First-principles data

* near-interfacial V_Si center in an Al₂O₃-on-Si(001) stack, Al₂O₃/Si(001) interface 1 at the upper face of the Si, 8.6 Å deep in Si, site with Si coordination number 4: r²SCAN (remark: one site in one model; a nearby site is lower; a lower state of another sort isn't counted; the defect moves or rebonds away from this site; the same calculation in HSE06 missed its lab check) ε(0/-1) − E_VBM, Si 0.42 eV
* near-interfacial V_Si center in a Si₃N₄-on-Si(001) stack, Si side of interface 1, d = 3.8 Å: HSE (remark: one site in one model; a metastable level; the defect moves or rebonds away from this site; includes a wider rearrangement of the stack; the carrier is trapped on other atoms nearby; this method missed its lab check) ε(+1/0) − E_VBM, Si 0.05 eV